DFT results

Si(100)-(2×1), with one OH and one H on each dimer, and every OH on the same side of the row, etch step (*Si)2(*SiH)Si(OH) + HF(g) + H2O(g) → (*Si)2SiF(OH) + *SiH2 + H2O(g) (HF breaking the Si-Si dimer bond, with H2O as the proton's relay), 1.18 nm² cell by ωB97M-V//r2SCAN+rVV10 (remark: not checked against measurements) => co-adsorption energy of both molecules before reaction (negative if bound) -1.04 eV, reaction energy ΔE = E(separated products) − E(separated reactants) -1.58 eV
α-cristobalite SiO2(101) with 4.9 single silanols per nm², reaction O-SiMe2(NMe2)* + H2O + H2O → O-SiMe2(OH)* + HNMe2 + H2O (co-reactant's ligand exchange; following O-H* + SiMe2(NMe2)2 → O-SiMe2(NMe2)* + HNMe2; the grafted Si is bonded to one O of the surface), 1.63 nm² cell by RPBE//r2SCAN+rVV10 (remark: not checked against measurements) => co-adsorption energy of both molecules before reaction, negative if bound -0.24 eV, net reaction energy including product desorption, from separated reactants to separated products -0.65 eV, energy of the separated products relative to the separated reactants, at the best site found -0.76 eV, ΔE_rxn from the separated reactants to the adsorbed products, prior to desorption -0.92 eV, energy required to desorb both gaseous products 0.27 eV
β-Si3N4(0001) with 6.0 F and 6.0 NH per nm², etch step (*N)2(*NH)SiF + HF(g) + NH3(g) → (*N)2SiF2···*NH2 + NH3(g) (HF adding across the Si-N back bond (to *NH), with NH3 as the proton's relay), 1.50 nm² cell by HSE06-D3(BJ)//r2SCAN+rVV10 with a CCSD(T) cluster correction (remark: not checked against measurements) => co-adsorption energy of the two reactant molecules (negative if bound) -1.01 eV, reaction energy ΔE_r (free reactants → free products) 0.34 eV, ΔE (separated reactants → adsorbed products) -0.12 eV, energy required to desorb the volatile reaction product 0.46 eV
Si₀.₅Ge₀.₅(100)(2×1) with one H per dimer atom, etch step (*Si)2GeF2 + HF(g) + H2O(g) → (*Si)GeF3 + *SiH + H2O(g) (HF breaking the Ge-Si back bond, with H2O as the proton's relay; once the site has reacted with 1 HF), at a site where one Ge atom starts bonded to F at 1.74, F at 1.76, Si at 2.39, Si at 2.39 Å, 1.22 nm² cell by ωB97M-V//r2SCAN+rVV10 with a CCSD(T) cluster correction (remark: not checked against measurements; one random arrangement of the alloy) => co-adsorption energy of both molecules before reaction (negative if bound) -0.87 eV, reaction energy ΔE = E(separated products) − E(separated reactants) 0.05 eV, ΔE_rxn (separated reactants → adsorbed products, before desorption) -0.33 eV